compound, symmetry, case, method, remark, result, expt.
AlHg4Hf5, P4/mmm, -, PBEsol+SOC, -, V/N 19.5 Å^3/atom, -
rhombohedral Sb2Se3, -, -, HSE06 hybrid DFT, doubtful: it includes the strain energy of another functional's geometry, ΔE_f -0.23 eV/atom, Sb2Se3 (Pnma): formation enthalpy = -128.7 kJ/mol (298.15 K)
Ga2ZnGeN4, I-42m, -, DFT (PBEsol), -, Voigt–Reuss–Hill shear modulus 102.8 GPa; isotropic Young's modulus in the Voigt–Reuss–Hill (VRH) scheme 260.4 GPa; C11 266.4 GPa; C12 142.8 GPa; C13 147.6 GPa, -
Ag2SrO2, P-3m1, on the lattice of Na2SrO2, DFT (PBEsol), -, electronic density of states near the Fermi level (within about 0.2 eV) 0.364 states/eV per atom; Voigt–Reuss–Hill shear modulus 32.08 GPa; isotropic Young's modulus in the Voigt–Reuss–Hill (VRH) scheme 87.72 GPa; C11 151.3 GPa; C12 76.22 GPa; C13 102.2 GPa, -